Computed values

the gas-phase dissociative ionization e⁻ + SnMe2(OMe) → SnMe(OMe)⁺ + CH3 + 2 e⁻ was studied in ωB97M-V//ωB97X-D3(BJ) (remark: not checked against measurements), where its thermochemical threshold at 0 K equals 9.34 eV.
NiSi [#62] (MnP-type structure, axes b < a < c, in tension along [100], other stresses relaxed) was studied in r²SCAN, where its smallest nickel–nickel separation at maximum stress between atoms that were neighbours at zero strain equals 2.65 angstrom, its max. Ni-Ni interatomic distance at max. stress (zero-strain neighbor list) equals 2.75 angstrom, its shortest interatomic distance d(Ni–Si) at the highest stress for pairs that were neighbours before straining equals 2.28 angstrom, its maximum Ni–Si bond length at peak stress (bonds as defined in the unstrained crystal) equals 2.40 angstrom, its smallest silicon–silicon separation at maximum stress between atoms that were neighbours at zero strain equals 2.65 angstrom and its max. Si-Si interatomic distance at max. stress (zero-strain neighbor list) equals 2.65 angstrom.
MgCp2 adsorbed on Ge(100)-(2×1), with one Cl on each dimer atom (coverage 0.78 per nm², intact) was studied in r²SCAN+rVV10 (remark: at best metastable, as a reacted form is lower in r2SCAN+rVV10), where its sum of the net atomic Bader charges over the adsorbate equals 0.04 e and its vacuum energy level shift on adsorption equals -0.16 eV.
The reaction [C5H7O2]* + Hf(OtBu)4 → OtBu* + [C5H7O2]Hf(OtBu)3* (Hf(OtBu)4 = tetrakis(tert-butoxo)hafnium) at a full inhibitor layer of acetylacetone (enol) (bound by Hacac → C5H7O2* + ½ H2; 2.7 per nm²) on bare W(110) slab (1.48 nm² cell, gas at 10 Pa) was studied in transition-state theory on rev-vdW-DF2//r²SCAN+rVV10 (remark: not checked against measurements; from a constrained structure, not a true saddle; with estimated vibrations), where its base-10 logarithm of the unimolecular rate constant from the adsorbed state in s⁻¹ at 250 °C equals -45.1.
Within ωB97M-V//ωB97X-D3(BJ), the gas-phase dissociation SnEt3Cl⁺ → SnEt2Cl⁺ + C2H5 (remark: not checked against measurements) is found to have a dissociation energy D_0 of 1.06 eV.
Within r²SCAN+rVV10, polar orthorhombic (Pca21) HfO2 with Ba on 3.12% of the cation sites and Nb on 6.25% of the cation sites (stress-free, one quasi-random Hf29Nb2BaO64 cell) is found to have an effective coordination number of O of 3.3 and a mean bond length around O of 2.125 angstrom.
Within r²SCAN+rVV10, the etch step *NbOF + *F → NbOF2(g) (the Nb is an adatom, and takes F from the terrace) on Nb(110) with 0.8 F per nm² on its terrace (1.23 nm² cell) (remark: not checked against measurements) is found to have a reaction energy with the adsorbed products as the final state of 0.58 eV.
Within r²SCAN+rVV10, atomic F on the unpassivated (001) facet of m-WO3 (coverage 0.92 per nm²) (remark: a self-trapped state could be lower; the gap nearly closes, so it's sensitive to the cell and method) is found to have a shortest F(adsorbate)-W(surface) bond length of 1.91 angstrom.
An interstitial Ta atom in baddeleyite-type HfO2 (charge -2, spin 1/2, about C1 symmetry, nucleus: O with 4 Hf at 2.16 to 2.25 Å, 3.06 Å from the atom with the most spin) was studied in r²SCAN on HSE06 geometries (remark: this charge is never the stable one; in a test radical the isotropic part was over 25% off the all-electron value), where its ¹⁷O hyperfine coupling (Axx + Ayy + Azz)/3 equals -55.6 MHz and its ¹⁷O anisotropic HFCC A_aniso (A∥ = A_iso + 2A_aniso) equals -8.51 MHz.
the gas-phase reaction BMe2(OiPr) → BHMe2 + Me2CO was studied in CCSD(T)//PBE0-D3(BJ) (remark: not checked against measurements), where its reaction enthalpy at 298 K equals 197.0 kJ/mol.
Within r²SCAN, extra O atom at an interstitial site near the amorphous HfO2/amorphous In3GaZn2O8 interface (1.0 Å into the amorphous HfO2 from interface 1, bonded to 1 In + 2 O at charge +2, bonded to 1 Hf + 1 In + 1 Zn at charge -2) (remark: one site in one model; shallow levels aren't counted) is found to have a stable charge state at the VBM of amorphous In3GaZn2O8 of 1 e and a stable charge state with the Fermi level at the conduction band minimum of a-In3GaZn2O8 of -2 e.
the gas-phase reaction Zr(OMe)4(NH2Me) → Zr(OMe)4 + MeNH2 was studied in a collision-limit estimate on r²SCAN-D4//PBE0-D3(BJ) (remark: not checked against measurements), where its upper-limit estimate of log10(k∞ / s⁻¹) at T = 200 °C equals 10.2, its upper-limit estimate of log10(k∞ / s⁻¹) at T = 300 °C equals 11.4 and its upper-limit estimate of log10(k∞ / s⁻¹) at T = 400 °C equals 12.2.
Within r²SCAN, an interstitial F at the Σ5 symmetric tilt grain boundary (210)[001] in Al3Sc with the L12 (Cu3Au) structure (most stable site, one solute atom per 1.12 nm²) is found to have a distance between the fluorine solute and its closest aluminum neighbor of 1.88 angstrom, a distance between the fluorine solute and its closest scandium neighbor of 2.24 angstrom and a F solute Voronoi volume of 15.8 Å3.
Within PBE0-D3(BJ)/SMD//B3LYP-D4, the aqueous cleavage of the Ge-H bond of Ge(SiH3)F2-H (a cluster model of SiGe) by water (3 further explicit waters, in pure water, associative path) (remark: this method missed its lab check) is found to have a ΔG of the reactant complex vs. separated reactants (25 °C) of 21.0 kJ/mol, a G(TS1) − G(separated reactants) for Ge–O bond formation with H transfer at 25 °C of 60.1 kJ/mol, a Gibbs energy of the addition intermediate at 25 °C measured from the isolated reactants of 29.1 kJ/mol, a Gibbs free energy ΔG at 25 °C of the second transition state, in which the Ge–H bond breaks and hydrogen is transferred, referenced to infinitely separated reactants of 106.7 kJ/mol and a Gibbs energy ΔG of the post-reactive complex relative to the reactants at infinite separation (25 °C) of 8.5 kJ/mol.
Within ωB97M-V//PBE0-D3(BJ), the gas-phase reaction Ag(OEt) → Ag(OH) + C2H4 (remark: not checked against measurements) is found to have a reaction enthalpy at 298 K of 54.1 kJ/mol, a Gibbs free energy of reaction at 298 K and 1 bar of 11 kJ/mol, a Gibbs free energy of reaction at 500 K and 1 bar of -20 kJ/mol and a Gibbs free energy of reaction at 700 K and 1 bar of -50 kJ/mol.
Within HSE06 ΔSCF on r²SCAN+rVV10 geometries, a C atom (in CH3; bonded to 3 H, and to Ga of the surface) of reacted InMe3 (split into C2H6In (on As) and CH3 (on Ga)) on clean (110)-oriented GaAs surface (coverage 0.74 per nm²) (remark: not checked against measurements; other products may be lower) is found to have a C 1s core-electron binding energy shift (ΔCEBE) from C attached to 3 H and one In in gaseous Me3In of -1.39 eV.
Within r²SCAN+rVV10 with HSE06 band edges, As substituting for S in wurtzite CdS [#186] (in the growth that favours it most, with chemical potentials relative to the elements of -0.1 eV for As and -1.38 eV for S) (remark: not checked against measurements) is found to have an E_form at the VBM (q = +3) of 0.27 eV, an E_form at the VBM (q = +2) of 0.73 eV, an E_form at the VBM (q = +1) of 0.93 eV, an E_form at the VBM (q = -1) of 2.36 eV and a defect formation energy with EF halfway between the VBM and CBM of 1.24 eV.
Within r²SCAN ΔSCF on r²SCAN+rVV10 geometries, an O atom (in ClMoO2; bonded to Mo, and to Zn of the surface) of the adsorbed product of the step MoO2Cl2 → MoO2Cl* + Cl* on clean wz-ZnO(10-10) surface (coverage 0.75 per nm²) (remark: its lab check passed, but had no case like this; the product may have lower forms; less sure, as electrons probably drifted into a level that the hole pulls down) is found to have an EB(O 1s) (adsorbate-free surface E_vac = 0, calibrated to one experimental line) of 536.10 eV, an O 1s binding energy shift relative to the substrate peak of 0.63 eV and a relaxation contribution to the O 1s chemical shift with respect to the substrate peak of -0.29 eV.
Within r²SCAN+rVV10, C substituting for Se in free-standing monolayer 1T-ZrSe2 (remark: a shallow level, mostly set by the cell's size; depends on the cell's size; one charge is never the lowest in HSE06 (negative U); such values missed their lab check) is found to have a (−/2−) charge transition level above the VBM of 0.40 eV, a (−/2−) charge transition level below the CBM of 0.44 eV and a (-1/-2) charge transition level relative to the vacuum level of -5.58 eV.
Within harmonic transition-state theory on optB88-vdW//rev-vdW-DF2, the reaction Al(CH3CH(CH2)CH3)2(N(CH3)2)* → Al(CH3CH(CH2)CH3)(N(CH3)2)* + CH3CH(CH2)CH3* on Al-terminated Al3Ti(110) (remark: the same calculation in rev-vdW-DF2 missed its lab check on barriers) is found to have a log10 of the forward rate coefficient in s⁻¹ at 200 °C of 11.0, a log10 of the forward rate coefficient in s⁻¹ at 300 °C of 11.2, a log10 of the forward rate coefficient in s⁻¹ at 400 °C of 11.4, a log10 of the reverse rate constant in s⁻¹ at 300 °C, per site at unit coverages of 8.0 and a log10 of the reactive sticking coefficient at 300 °C of 0.0.
Within rev-vdW-DF2, the band of the rock of CH3 bonded to Al (the 3rd highest in wavenumber of 3 such; one mode per cell) at the reacting site after the step Si-H* + AlMe3 → Si-AlMe2* + CH4 on H-passivated Si(100)-2×1 surface made up of H–Si–Si–H dimers (1.2 nm² cell) (remark: the product may have lower forms) is found to have a harmonic frequency of 535 cm-1.
Within optB88-vdW//rev-vdW-DF2, the formation of acac* and O* from CH3C(O)2CHC(CH3)O* on the (0001) surface of Co (acac: acetylacetonate) (remark: not checked against measurements) is found to have a reaction energy at infinite separation of the adsorbed species of -0.86 eV.
Within transition-state theory on rev-vdW-DF2//r²SCAN+rVV10, the reaction RuO4 → RuO3* + O* at a full inhibitor layer of ethanethiol (bound by EtSH → C2H5S* + ½ H2; 6.3 per nm²), less one molecule per cell, on bare Ru(0001) (1.57 nm² cell, gas at 10 Pa) (remark: not checked against measurements; an unconfirmed saddle; its electronic state is in doubt; the inhibitors move aside, over an unknown barrier; with estimated vibrations) is found to have a lg(r_net / s⁻¹) per site, competing pathways excluded, T = 150 °C of 4.3, a lg(r_net / s⁻¹) per site, competing pathways excluded, T = 250 °C of 4.3 and a lg(r_net / s⁻¹) per site, competing pathways excluded, T = 350 °C of 4.2.
InGaZnO4 (R3m) with Ge on 11.1% of the In sites (1.4×10²¹ cm⁻³) (crystal with Ga and Zn in separate layers, periodic array of neutral dopants, at the undoped r2SCAN lattice, no spin-orbit coupling) was studied in r²SCAN (remark: not checked against measurements), where its electron Fermi energy referenced to the conduction band edge equals 1.343 eV.
Within ωB97M-V//ωB97X-D3(BJ), gaseous AlH(NH2)2 (name: diamidohydridoaluminium) is found to have a ΔE_relax (cation, neutral geometry → cation geometry) of -0.24 eV.
Within r²SCAN, wurtzite Al0.75Sc0.25N with 4.17% In on the cation sublattice (stress-free, one quasi-random Al34Sc12In2N48 cell, uniform polarization reversal through the layered hexagonal structure) (remark: not checked against measurements) is found to have an activation barrier for ferroelectric switching of 153.0 meV per formula unit, an energy difference between the reversed and initial states at fixed dopant positions of 6.8 meV per formula unit and a ferroelectric polarization Ps along c, half of the total reversal 2P_s of 117.6 μC cm⁻².
Within r²SCAN, the hcp Ru(0001) / AlAu2-terminated P21/m AuAl(101) junction (listed from the bottom up, matched at 10:2 surface cells, strained by up to 2.7%, each crystal's close-packed rows turned from the last one's by 8°) (remark: this method missed its lab check; an idealized interface) is found to have a Wad of the Ru/AuAl interface with Ru below of 3.20 J/m^2.
Within PBEsol on r²SCAN+rVV10 geometries, a Pca2_1 ZrO2 (111) slab in vacuum (5 cation layers) (polar axis c, with 6 H2O taken up on each face per 46 Å² cell) (remark: the same calculation in r2SCAN+rVV10 missed its lab check; includes the effect of the field from its faces' net charge) is found to have a ΔE per adsorbed H2O with respect to the clean film (negative when adsorption is favored) of -0.968 eV.
The step along [001] on the (110) surface of Ta [#229] (unreconstructed, one layer high, from the vicinal (750) surface with terraces 13.9 Å wide, mean over the Ta atoms with 10 neighbours within 3.41 Å) was studied in GGA-PBEsol, where its displacement u⊥ from the bulk lattice site (normal to the vicinal plane, positive outwards) equals -0.11 angstrom, its average bond length change relative to bulk equals -1.4 % and its occupied d-band center relative to the Fermi level equals -1.57 eV.
the gas-phase reaction SnH3(OH) → SnH2 + H2O was studied in PBE0-D3(BJ) (remark: not checked against measurements), where its reaction enthalpy at 298 K equals 90.0 kJ/mol and its reaction entropy at a temperature of 298 K and a pressure of 1 bar equals 131 J/(mol K).
Within rev-vdW-DF2, the elementary step TiI2* → TiI* + I* at the N/Ti-terminated (100) surface of TiN (remark: this method missed its lab check; the saddle has no imaginary mode on a rigid slab) is found to have an Ea from the adsorbed reactant of 1.30 eV.
the gas-phase DEA reaction TaO2Br + e⁻ → TaO2 + Br⁻ was studied in r²SCAN-D4//ωB97X-D3(BJ) (remark: not checked against measurements), where its thermochemical threshold at 0 K equals 0.64 eV.